First-principles data

Q: What does DFT (PBEsol) give for diffusion of the pair of substitutional Sb and a vacancy on Si sites along the (113) twin boundary in C54 TiSi2 (with a the shortest axis and c the longest) (remark: not checked against measurements)?
A: The defect segregation energy, E_seg, from the TiSi₂ bulk to the boundary (negative for attraction) is -2.46 eV.

Task: estimate the DFT (PBEsol) result for diffusion of the interstitial N along the coincidence interface of C54 TiSi2(001) with Ru(0001) (matched at 1:3 surface cells, rotated by 29.9°, Ru strained by 2% and 1.4%, with a the shortest axis and c the longest) (remark: the same calculation in r2SCAN missed its lab check; an idealized interface).
Answer: defect segregation energy, E_seg, from the TiSi₂ bulk to the boundary (negative for attraction) -0.33 eV